crystal  symmetry  theory  remark  result  experiment
Pb₂Th₅O₁₂  C2/m  r2SCAN  -  calculated band-gap energy 3.26 eV  -
TaWO5I  Cm  HSE06  -  calculated minimum direct band gap 1.55 eV  -
Ba₃Fe₄Ni₂As₆  C2/m  r2SCAN  -  maximum local magnetic moment 2.86 μB; saturation magnetization 0.00 T; magnitude of the spin polarisation P at the Fermi energy 0.0 %; min(E_non-FM) − E_FM -186 meV per magnetic atom  -
Ni₂BeP  Fm3̄m  r2SCAN  -  volume 9.6 A^3/atom  -
BiC₆F₃  P1  a learned potential, on a structure that the potential relaxed and DFT didn't  -  equilibrium volume V_0 from ML force field relaxation only (no DFT relaxation) 11.42 A^3/atom; energy of formation ΔE_f from a machine-learned interatomic potential at the geometry optimized with that potential rather than DFT -0.914 eV/atom; ML-potential decomposition energy (negative if stable, structure relaxed by the potential and not by DFT) 36 meV atom⁻¹  -
MgNbRh₂  Fm3̄m  r2SCAN  -  total magnetic moment per atom 0.00 μ_B/atom  -
alpha-boron oxide  -  G0W0 with the Bethe-Salpeter equation (from r2SCAN)  estimated for the indirect exciton, with the direct one at 8.39 eV  calculated G0W0+BSE optical gap 8.13 eV  band gap = 9.0 eV (α, hexagonal)
Co2NiSi  Fm-3m  r2SCAN  -  volume 10.6 A^3/atom  -
LiScSi₂O₆  C2/c  PBE  -  ρ 2.97 g/cm^3; energy above the lowest-energy combination of other phases 1 meV atom⁻¹; cohesive energy of the solid 6.27 eV/atom  -
Rb₃Na₂Lu₅O₁₀  C2/m  r2SCAN  -  volume 15.2 A^3/atom  -
perovskite strontium stannate  Pnma  TASK  -  calculated TASK band gap indirectness (E_dir − E_g) 0.04 eV  -
Cr₂SiB₂  Pmmn  r2SCAN  -  ρ 5.66 g/cm^3; energy above the lowest-energy combination of other phases 67 meV atom⁻¹; cohesive energy of the solid 5.09 eV/atom; Fermi-level density of states 0.42 per eV per atom  -
Ni2Mn3F10  C2/m  r2SCAN+U  -  calculated band-gap energy 3.47 eV  -
ZnTe (zinc telluride)  P6₄22  HSE06  -  calculated minimum direct band gap 1.44 eV  ZnTe (zincblende, F-43m): band gap = 2.28 eV (300 K)
LaOBr (lanthanum oxybromide)  R3̄m  r2SCAN+rVV10  -  ρ 5.35 g/cm^3; energy above the lowest-energy combination of other phases 125 meV atom⁻¹; cohesive energy of the solid 6.06 eV/atom  LaOBr (PbFCl type, P4/nmm): density = 6.11 g/cm³ (X-ray density from lattice constants, X-ray diffraction)
Ba₂AuAs  Amm2  r2SCAN  -  volume 33.6 A^3/atom  -